GeO2 (I41/amd, #141); DFT-PBE; energy relative to the P3221 structure: 65.92 meV/atom
stishovite (SiO2) (P42/mnm); WC (remark: doubtful: it includes the strain energy of another functional's geometry); energy relative to the P3221 structure: 79.73 meV/atom